Q: What does r²SCAN give for the (312) twin boundary in θ-CuAl2 (remark: not checked against measurements)?
A: The grain boundary energy is 0.326 J m-2 and the grain boundary excess volume per unit area is -0.02 Å.